Calculated properties

[r²SCAN+rVV10] CdTe in P6₄22: shear modulus G = 18 GPa, modulus of elasticity = 49 GPa [observed: CdTe (F-43m): shear modulus = 14.2 GPa, Young's modulus = 36.5 GPa (polycrystal, 298 K, hot-pressed)]
[DFT (r2SCAN)] TcCo₅Ga₄ in P4/mmm: shear modulus G = 92 GPa, modulus of elasticity = 237 GPa
[DFT (r2SCAN)] Ta₁₆GeC₈As₇ in P-6m2: shear modulus G = 139 GPa, modulus of elasticity = 347 GPa
[DFT (r2SCAN)] Ti₂Si in I4/mcm: shear modulus G = 109 GPa, modulus of elasticity = 263 GPa